Crystal & Space group & Case & Theory & net magnetization [Bohr magnetons per atom] \\
\hline
Pt$_2$Ni & Immm & opposite spins on successive (110) layers & DFT (PBEsol) & 0.00 \\
Sr$_3$FeNb$_2$O$_9$ & P-3m1 & - & HSE06 hybrid DFT & 0.27 \\
FeCuAl & P4/nmm & parallel spins & r2SCAN meta-GGA & 0.74 \\
WIrCo$_2$ & Cmcm & biaxial ε$_∥$ = -1.6%, (010) plane & DFT (PBEsol) & 0.11 \\